DFT results

Formula & Space group & Case & Theory & Remark & Result \\
\hline
AlTiN$_2$ & I4$_1$/amd & one O atom captured by the Ti monovacancy, O next to 1 N and 1 Al, one Al atom moved from its own site to a site of Ti, host N displaced off the lattice sites, including the vacancy's formation, O taken from H2O with release of H2, removed Ti referred to the pure element & r2SCAN+rVV10 on rescaled r2SCAN geometries & not checked against measurements; a site further from the vacancy may bind it more & solution energy E$_{sol}$ excluding zero-point energy 5.33 eV; zero-point-corrected dissolution energy (zero-point term from r²SCAN) 5.13 eV \\
SnZnLa & P6$_3$/mmc & r2SCAN structure & LAK + Boltzmann transport with a constant mean free path & not checked against measurements & relative resistivity change in a transverse magnetic field (orbital effect, averaged over three axes, B times mean free path of 100 T nm) 1.4 %; relative resistivity change in a transverse magnetic field (orbital effect, averaged over three axes, B times mean free path of 1000 T nm) 71 %; longitudinal Lorentz-force magnetoresistance Δρ/ρ$_0$ (three-axis mean, B × mean free path = 100 T nm) 0.17 %; longitudinal Lorentz-force magnetoresistance Δρ/ρ$_0$ (three-axis mean, B × mean free path = 1000 T nm) 6.0 % \\
a-InGaZnO$_4$ obtained at a quenching rate of 3 K ps⁻¹ & - & In atom (with a share of the trapped electrons; neighbours O at 2.07, 2.14, 2.20, 2.28 and 2.43 Å; nearest metal In at 2.85 Å; 1.89 Å from the defect) at an O vacancy holding one H (charge -1; as H on metal; the missing O was bonded to 3 In; nearest metals In at 1.9 Å, In at 1.9 Å, In at 2.0 Å, Zn at 2.9 Å and Ga at 3.5 Å) & r2SCAN & not checked against measurements; a learned potential made the glass; metals trap two of the electrons, and in HSE06 such forms are almost never as stable as charge +1; includes a lasting rearrangement of the glass; without the cell's charged background, about 0.2 eV higher per unit of positive charge; with the core hole its sign may differ & In 1s binding energy shift without final-state effects, relative to the In average in the defect-free film 0.03 eV; initial-state In 1s core-level shift (CLS) from the same atom's binding energy in the pristine structure 0.42 eV \\
gas-phase dissociative ionization e⁻ + AlF3(NCMe) → AlF3⁺ + MeCN + 2 e⁻ & - & NCMe: acetonitrile & r2SCAN-D4//ωB97X-D3(BJ) & not checked against measurements & 0 K thermochemical limit for the reaction 15.16 eV \\
gas-phase dissociation SbCl3(PH3)⁺ (in loosely held pieces) → SbCl2(PH3)⁺ + Cl & - & - & ωB97M-V//ωB97X-D3(BJ) & not checked against measurements; DFT may falsely share the charge between the ion's pieces & fragmentation energy at 0 K 1.20 eV \\
Cl-covered Ru(0001) at a coverage of 5.3 Cl atoms/nm², starting from the clean surface & - & 0.76 nm² cell & r2SCAN+rVV10 & from a provisional projection & bond-averaged Cl–Ru ICOHP for added Cl with 3-fold Ru coordination in an fcc hollow -1.81 eV; average ICOBI(Cl–Ru) (added Cl at fcc site, bound to 3 Ru) 0.26 \\
Mo-terminated A15 Mo3Al(001) / 2.7 O atoms per nm² / AlMo2-terminated A15 Mo3Al(001) junction & - & listed from the bottom up, close-packed rows parallel & PBEsol + Landauer transport & the same calculation in r2SCAN missed its lab check on sharp joins of pure metals; an idealized interface & area-normalized resistance 1.32 fΩ m²; R̄ 42.3 %; ballistic Landauer conductance per unit area 0.3206 ×10¹⁵ S/m² \\
hydrolysis of the Ge-Ge bond in GeF$_3$-GeH$_3$ (a cluster model of germanium) in aqueous solution & - & 3 further explicit waters, in pure water, associative path & LC-ωPBE-D3(BJ)/SMD//B3LYP-D4 & this method missed its lab check; the change with temperature is unreliable; ωB97M-V's barriers for Ge and SiGe are far above those from measured etch rates & log10(k$_{Eyring}$/s⁻¹) per bond at 80 °C in pure water -18.0; log10(k$_{Eyring}$/s⁻¹) per bond at 160 °C in pure water -14.0 \\
ion-pair production in the gas phase (e + BF$_3$(OH$_2$) → H$_2$O⁺ + BF$_3$⁻ + e) & - & - & CCSD(T)//ωB97X-D3(BJ) & not checked against measurements & 0 K thermochemical limit for the reaction 13.47 eV \\
TaSi2 & P6222 & Pt on Ta's site & optB86b-vdW on r2SCAN geometries & not checked against measurements & E$_{sol}$(Pt), μ_Pt = E$_{bulk}$(Pt), μ_Ta = E$_{bulk}$(Ta) 1.83 eV \\
clean (110) surface of tungsten & - & reaction HexSH → C6H13S* + H* (by S-H scission; HexSH = hexanethiol), 1.13 nm² cell & rev-vdW-DF2//r2SCAN+rVV10 & not checked against measurements & ΔE$_r$ for forming the adsorbed products from the non-interacting reactants -3.59 eV \\
wurtzite-phase Al$_{0.67}$Sc$_{0.33}$N(0001) layer between two platinum (111) contacts held at the same potential & - & 8 cation planes thick, ordered alloy with zigzag chains of the rarer cation, at -1% biaxial strain, fcc Pt strained to fit the film, abrupt single-domain model & PBEsol on r2SCAN+rVV10 geometries & not checked against measurements & normal component of the electric field within the film (negative if directed against the polarisation) 1.9 MV/cm \\
amorphous In-Ga-Zn-O (In:Ga:Zn = 10:1:1) & - & O atom (bonded to 3 In and 1 Zn; 3.27 Å from the defect) at an O vacancy holding one H (charge +1; as H on metal; the missing O was bonded to 4 In; nearest metals In at 2.2 Å, In at 2.2 Å, In at 2.3 Å, In at 2.3 Å and In at 3.4 Å) & r2SCAN & not checked against measurements; a learned potential made the glass; without the cell's charged background, about 0.2 eV higher per unit of positive charge; with the core hole its sign may differ & O 1s binding energy shift without final-state effects, relative to the O average in the defect-free film 0.13 eV; initial-state O 1s core-level shift (CLS) from the same atom's binding energy in the pristine structure 0.02 eV \\
am-Ga$_2$O$_3$ & - & Ga atom (bonded to 5 O; 3.88 Å from the defect) at interstitial H (charge +1; as a hydroxyl; nearest metals Ga at 2.4 Å, Ga at 2.5 Å, Ga at 2.5 Å, Ga at 2.7 Å and Ga at 2.8 Å) & r2SCAN & such values missed their lab check; a learned potential made the glass & ⁷¹Ga NMR quadrupolar coupling parameter C_Q -19.1 MHz; EFG asymmetry parameter η 0.87 \\
non-crystalline SiO$_2$ with 4.1 surface OH groups per square nanometer & - & butanoic acid adsorbed, 1.45 nm² cell, gas at 10 Pa & transition-state theory on HSE06-D3(BJ)//r2SCAN+rVV10 & not checked against measurements; one patch of a glass that a learned potential made; the slab has a lower form & base-10 logarithm of the equilibrium fractional coverage of the intact adsorbate at 250 °C, without reactions -2.0 \\
wurtzite AlN & - & hydrogen-oxygen pair (H$_\text{i}$–O$_\text{N}$), charge +1, spin 1/2, about Cs symmetry, nucleus: Al with 4 N at 1.88 to 1.90 Å, 3.96 Å from the atom with the most spin, mean of 2 alike & DD-PBE0 on HSE06 geometries & this charge is never the stable one; the sign means little, as η is near 1 & ²⁷Al quadrupolar coupling constant 2.00 MHz \\
reaction Ta((CH3)3CN)(N(CH3)2)* → Ta((CH3)3CN)* + N(CH3)2* on Al-terminated Al3Ta(110) & - & - & RPBE//rev-vdW-DF2 & this method puts whole depositions too far uphill & reaction energy with each species adsorbed separately 0.55 eV \\
gas-phase dissociative electron attachment e⁻ + SbH2Et → SbH2 + C2H5⁻ & - & - & B2GP-PLYP-D3(BJ)//ωB97X-D3(BJ) & not checked against measurements & 0 K thermochemical limit for the reaction 2.55 eV \\
amorphous In-Ga-Zn-O (In:Ga:Zn = 1:1:4) & - & Zn atom (bonded to 4 O; 3.78 Å from the defect) at an O vacancy holding one H (charge +1; as H on metal; the missing O was bonded to 1 Ga and 3 Zn; nearest metals Ga at 1.7 Å, Zn at 1.9 Å, Zn at 2.5 Å, Zn at 2.6 Å and Zn at 3.2 Å) & LAK on r2SCAN geometries & such values missed their lab check; a learned potential made the glass; includes a lasting rearrangement of the glass & C_Q (e²qQ/h) of ⁶⁷Zn 11.9 MHz \\
single Ge-for-Co substitution 0.9 Å under the mixed Co–Si termination of CoSi(100) & - & Ge relaxes off the site & rev-vdW-DF2 & - & Ge height above the topmost atoms of the clean surface 1.03 angstrom; off-site displacement of Ge 1.90 angstrom; distance between Ge and the closest Si atom 2.47 angstrom; distance between Ge and the closest Co atom 2.58 angstrom; Bader net atomic charge Q(Ge) 0.07 e; maximum host-atom displacement 0.18 angstrom \\
gaseous PtH2 & - & name: platinum dihydride & ωB97M-V//ωB97X-D3(BJ) & not checked against measurements & IE_v 9.07 eV; adiabatic ionization potential 9.06 eV; vertical first electron affinity 0.42 eV; adiabatic electron affinity (AEA) 0.89 eV; anion VDE 1.95 eV \\
clean (001) face of TiSi$_2$ in the C54 structure & - & N atom (bonded to 2 Si and 2 Ti of the surface) of adsorbed atomic N, coverage 0.64 per nm² & r2SCAN ΔSCF on r2SCAN+rVV10 geometries & not checked against measurements; the thin slab distorts; the surface is metastable, as it has a lower form & work-function-corrected N 1s binding energy shift vs. N with 3 bonded H neighbours in NH$_3$ vapour (Φ of the adsorbate-free surface added) -5.02 eV; initial-state component of the N 1s XPS chemical shift with respect to N coordinated by 3 H in gaseous NH$_3$, after addition of the adsorbate-free substrate's work function 0.20 eV; relaxation contribution to the N 1s chemical shift relative to N bonded to 3 H in the free NH$_3$ molecule, after addition of the adsorbate-free substrate's work function -5.22 eV \\
anatase TiO$_2$ & I4$_1$/amd & nitrogen on the oxygen site, charge 0, spin 1/2, about C2v symmetry & r2SCAN on HSE06 geometries & this charge is never the stable one & total spin population on the N atoms 0.81 electrons; total spin population on the O atoms 0.23 electrons; total spin population on the Ti atoms -0.04 electrons \\
gaseous Si2Br6 & - & name: hexabromodisilane & PBE0-D3(BJ)//ωB97X-D3(BJ) & not checked against measurements & vertical first electron affinity 0.34 eV; adiabatic electron affinity (AEA) 1.62 eV; anion VDE 2.89 eV \\
interstitial H at the coincidence interface of Si-terminated CoSi2(111) with bcc Ta(110) & - & one solute atom per 1.22 nm², matched at 5:8 surface cells, rotated by 24.7°, Ta strained by 0.5% and -1.5% & r2SCAN & not checked against measurements; an idealized interface, with no sites tried inside the Ta; the conductor would break within itself first & bulk-to-free-surface segregation energy of an interstitial solute, bulk CoSi$_2$ to CoSi$_2$ fracture surface (negative ⇒ segregation favoured) -1.45 eV \\
interstitial molecular O$_2$ in amorphous In-Ga-Zn-O with In:Ga:Zn of 1:3:2 & - & charge -2, as a peroxide ion, with O bonded to Ga at 1.90 Å, Ga at 1.94 Å, and O bonded to Ga at 2.05 Å, Ga at 2.15 Å & r2SCAN & a learned potential made the glass & d_O–O 1.460 angstrom; highest defect-mode frequency in the harmonic, fixed-host approximation 909 cm⁻¹; mean QTAIM charge of those O atoms -0.71 e \\
gas-phase reaction SiI3OCH(CH3)2 → CH3CHCH2 + SiI3OH & - & - & r2SCAN+rVV10//PBE0-D3(BJ) & the same calculation in ωB97M-V missed its lab check on main-group barriers & activation enthalpy of an individual reaction step at 298 K 196.0 kJ/mol \\
hydrolytic Si–N scission by liquid H2O in a Si(OH)$_3$-NH$_2$ cluster representing silicon nitride & - & 6 further explicit waters, in pure water, associative path & r2SCAN-D4/SMD//B3LYP-D4 & this method missed its lab check; ωB97M-V's Si-N barriers are far below those from measured etch rates & ΔG‡ at 25 °C (maximum rise in G from the reactants or any prior minimum) 32.0 kJ/mol; log10(k$_{Eyring}$/s⁻¹) per bond at 25 °C in pure water 7.2 \\
gaseous Ir(Me-amd)(cod) & - & name: (1,5-cyclooctadiene)(N,N'-dimethylacetamidinato)iridium & r2SCAN-D4//ωB97X-D3(BJ) & not checked against measurements & IE_v 6.47 eV; adiabatic ionization potential 6.23 eV \\
[Zn(OH)(H$_2$O)$_5$]⁺ in aqueous solution & - & octahedral, singlet & ωB97M-V/SMD//B3LYP-D4 with no outer waters & - & highest occupied MO energy -10.094 eV; lowest virtual orbital energy ε$_L$ (possibly a diffuse state) 0.473 eV; continuum solvation energy -368.6 kJ/mol; μ (center-of-mass origin) 8.09 D \\
gas-phase dissociative electron attachment e⁻ + Mo(EtCp) → Mo⁻ + EtCp & - & - & ωB97M-V//ωB97X-D3(BJ) & not checked against measurements & 0 K thermochemical limit for the reaction 1.64 eV \\
gas-phase dissociative electron attachment e⁻ + LaMe2(OH) → LaMe(OH)⁻ + CH3 & - & - & ωB97M-V//ωB97X-D3(BJ) & not checked against measurements & 0 K thermochemical limit for the reaction 2.03 eV \\